silicon, substitutional Ta atom, charge 0, spin 1/2, about D2d symmetry, nucleus: Si with 4 Si at 2.35 to 2.36 Å, 3.9 Å from the atom with the most spin, mean of 8 alike | r2SCAN on HSE06 geometries | Voronoi atomic spin population ρ 0.014 electrons